{"formula": "In₂CuPS₂", "sg": "I4̄m2, tetragonal", "xc": "HSE06+SOC", "Sa (undoped, 600 K) [μV K⁻¹]": -550, "Sa (undoped, 900 K) [μV K⁻¹]": -357, "undoped thermopower at 600 K with ∇T along c [μV K⁻¹]": -622, "undoped thermopower at 900 K with ∇T along c [μV K⁻¹]": -429}
{"formula": "Ir₃HfB₄", "sg": "P6₃/m, hexagonal", "xc": "HSE06+SOC", "intrinsic carrier concentration ni at room temperature [cm⁻³]": 2e+21, "intrinsic carrier concentration ni at T = 600 K [cm⁻³]": 2.1e+21, "intrinsic carrier concentration ni at T = 900 K [cm⁻³]": 2.2e+21}
{"formula": "BiInTa2O8", "sg": "P-1", "xc": "DFT-r2SCAN", "rms atomic displacement of bismuth per Cartesian direction at 0 K [Å]": 0.032, "rms atomic displacement of indium per Cartesian direction at 0 K [Å]": 0.033, "rms atomic displacement of tantalum per Cartesian direction at 0 K [Å]": 0.027, "rms atomic displacement of oxygen per Cartesian direction at 0 K [Å]": 0.056}
{"formula": "SnAgLa₃Se₇", "sg": "P6₃, hexagonal", "xc": "r²SCAN+rVV10 and r²SCAN", "k²_max (thickness-shear mode) [%]": 6.9, "maximum effective transverse piezoelectric stress constant of a clamped thin film [C/m2]": 0.82, "max. energy harvesting FoM [GPa]": 4.0}